At the DD-PBE0 level, an O vacancy in amorphous In-Ga-Zn oxide (In:Ga:Zn = 2:1:1) (171-atom sample no. 8, Fermi level at the conduction band minimum, against ½O2) (remark: a learned potential made the glass; not checked against measurements) shows a lowest formation energy plus long-range migration barrier (charge +2) of 4.04 eV.
At the DD-PBE0 level, hydrogen interstitial in low-density a-InGaZnO4 with a density of 4.75 g cm⁻³ (realization no. 1 of the 168-atom cell, electron chemical potential at the CBM, atomic reference ½H2) (remark: a learned potential made the glass; the activation energy is too high, to judge by measurements) shows a lowest formation energy plus long-range migration barrier (charge +1) of 1.11 eV.
At the HISS level, an O vacancy in amorphous In-Zn oxide (In:Zn = 1:3) (153-atom sample no. 5, Fermi level at the conduction band minimum, against ½O2) (remark: a learned potential made the glass; not checked against measurements) shows a lowest formation energy plus long-range migration barrier (charge +2) of 4.53 eV.
According to HISS, interstitial H in a non-crystalline In-Ga-Zn mixed oxide (In:Ga:Zn = 3:1:2 by moles of metal) (realization no. 3 of the 168-atom cell, electron chemical potential at the CBM, atomic reference ½H2) (remark: a learned potential made the glass; the activation energy is too high, to judge by measurements; corrected for the glass's own relaxation) has a lowest formation energy plus long-range migration barrier (charge +1) of 0.50 eV.
According to HSE06 (relaxed in HSE06), interstitial hydrogen in amorphous gallium zinc oxide (Ga:Zn = 2:1) (realization no. 4 of the 168-atom cell, electron chemical potential at the CBM, atomic reference ½H2) (remark: a learned potential made the glass; the activation energy is too high, to judge by measurements) has a lowest formation energy plus long-range migration barrier (charge +1) of 0.96 eV.
At the DFT (r2SCAN) level, interstitial hydrogen in amorphous indium zinc oxide (In:Zn = 1:2) (realization no. 4 of the 156-atom cell, electron chemical potential at the CBM, atomic reference ½H2) (remark: a learned potential made the glass; the activation energy is too high, to judge by measurements) shows a lowest formation energy plus long-range migration barrier (charge +1) of -0.22 eV.
At the DD-PBE0 level, interstitial H in a non-crystalline In-Ga-Zn mixed oxide (In:Ga:Zn = 2:1:3 by moles of metal) (realization no. 4 of the 162-atom cell, electron chemical potential at the CBM, atomic reference ½H2) (remark: a learned potential made the glass; the activation energy is too high, to judge by measurements; the highest saddle's energy is only estimated) shows a lowest formation energy plus long-range migration barrier (charge +1) of 0.29 eV.
According to DD-PBE0, V_O defect in amorphous In-Ga-Zn oxide, In/Ga/Zn = 1/3/6 (realization no. 4 of the 154-atom cell, electron chemical potential at the CBM, atomic reference ½O2) (remark: a learned potential made the glass; not checked against measurements; corrected for the glass's own relaxation) has a lowest formation energy plus long-range migration barrier (charge +2) of 4.87 eV.
According to hybrid DFT (HSE06), interstitial H in a non-crystalline In-Ga-Zn mixed oxide (In:Ga:Zn = 4:2:3 by moles of metal) (realization no. 5 of the 168-atom cell, electron chemical potential at the CBM, atomic reference ½H2) (remark: a learned potential made the glass; the activation energy is too high, to judge by measurements; the highest saddle's energy is only estimated) has a lowest formation energy plus long-range migration barrier (charge +1) of 0.22 eV.
At the HSE06 (relaxed in HSE06) level, interstitial H in amorphous In-Ga-Zn oxide (In:Ga:Zn = 1:3:2) (168-atom sample no. 3, Fermi level at the conduction band minimum, against ½H2) (remark: a learned potential made the glass; the activation energy is too high, to judge by measurements) shows a lowest formation energy plus long-range migration barrier (charge +1) of 0.85 eV.
At the DFT (r2SCAN) level, oxygen vacancy in amorphous mixed In–Ga oxide, metal ratio In:Ga = 3:1 (realization no. 7 of the 180-atom cell, electron chemical potential at the CBM, atomic reference ½O2) (remark: a learned potential made the glass; not checked against measurements) shows a lowest formation energy plus long-range migration barrier (charge +2) of 2.71 eV.
At the DFT (r2SCAN) level, oxygen vacancy in amorphous mixed In–Ga oxide, metal ratio In:Ga = 2:1 (realization no. 8 of the 180-atom cell, electron chemical potential at the CBM, atomic reference ½O2) (remark: a learned potential made the glass; not checked against measurements; the highest saddle's energy is only estimated) shows a lowest formation energy plus long-range migration barrier (charge +2) of 2.21 eV.